Computed values

Compound & Space group & Case & Theory & Remark & Calculated energy band gap [eV] & expt. \\
\hline
strontium silicofluoride & #148 & - & r2SCAN meta-GGA & - & 8.51 & - \\
copper cobalt tin sulphide & #42 & -2% axial strain in the [010] direction & DFT (PBEsol) & - & 0.00 & - \\
ScBi₃Ru₂O₉ & #12 & at a pressure of 20 GPa & HSE06 hybrid DFT & - & 0.00 & - \\
Cu3AgIn5 & I-4m2 & +1.5% shear strain between [001] and [100] & BEEF-vdW & - & 0.00 & - \\
coesite (silicon(IV) oxide) & #15 & -2.4% axial strain in the [001] direction & mBJ & doubtful: a label or description may not fit the structure that was computed & 8.13 & unstrained SiO2 (amorphous, fused silica): band gap = 9.0 eV (298 K) \\
uranium monoantimonide & #194 & initialized in the wurtzite phase & PBEsol+SOC & - & 0.00 & USb (NaCl type, Fm-3m): band gap = 0 eV (metallic, no gap) \\
ordered SrHf₀.₅Zr₀.₅F₆ & #21 & in the Ba₂HfZrF₁₂ lattice & r2SCAN meta-GGA & - & 6.97 & - \\
ordered Sn₀.₃₇₅Ge₀.₂₅Si₀.₃₇₅ & #156 & at a pressure of 2 GPa & HSE06 hybrid DFT & - & 0.00 & - \\
BeSe & P63/mmc & at 8 GPa & HISS & - & 1.25 & BeSe (adamantine, F-43m) at ambient pressure: band gap = 4.3 eV (300 K) \\
Zr5Cd2C3 & R-3m & - & TM & - & 0.00 & - \\
K₂LiYb₃S₆ & #12 & - & DFT (PBEsol) & doubtful: a missing or small moment may come from starting with too little spin, or none & 0.00 & - \\
ordered In₀.₅Ga₀.₅S₀.₂₅Se₀.₇₅ & #6 & -3.6% (001) biaxial strain & HSE06+D3 & - & 2.27 & - \\
MgSiS₃ & #15 & - & r²SCAN0 & - & 4.07 & - \\
ScHSSe & #36 & - & r²SCAN+D3(BJ) & - & 1.30 & - \\
AuLi₂ & #62 & - & HSE06 hybrid DFT & - & 0.00 & - \\
Hf₃C₂ & #127 & - & optB88-vdW & - & 0.00 & - \\